Calculated properties

compound	symmetry	functional	plasma frequency [eV]	rms Fermi velocity [×10⁵ m/s]	resistivity times mean free path [×10⁻¹⁶ Ω m²]	lowest plasma frequency [eV]	highest plasma frequency [eV]	resistivity times mean free path along best axis [×10⁻¹⁶ Ω m²]
orthorhombic RhNiZr₂	No. 38	r2SCAN	4.05	3.77	12.2	3.55	4.31	10.9